{"compound": "trigonal ordered Mo0.5W0.5N", "space_group": "P-3m1", "system": "-2.4% uniaxial strain parallel to [0001]", "method": "PET-OMAD-S (machine-learned potential)", "E_strained − E_unstrained [meV per atom]": 9.357, "uniaxial tensile stress (negative in compression) [GPa]": -12.86}
{"compound": "GeSi5N8", "space_group": "I-4", "system": "+0.75% biaxial strain in the (100) plane", "method": "PBE", "E_strained − E_unstrained [meV per atom]": 1.170, "mean biaxial stress (tension positive) [GPa]": 2.611}
{"compound": "ZrSi3O8", "space_group": "P2/m", "method": "vdW-DF-cx", "computed bandgap [eV]": 1.16}
{"compound": "tetragonal Cu2Ca3O4Cl2", "space_group": "I4/mmm", "system": "(001) biaxial strain, ε = -0.5%", "method": "MACE-MPA-0 (machine-learned potential)", "E_strained − E_unstrained [meV per atom]": 0.568, "mean biaxial stress (tension positive) [GPa]": -1.225}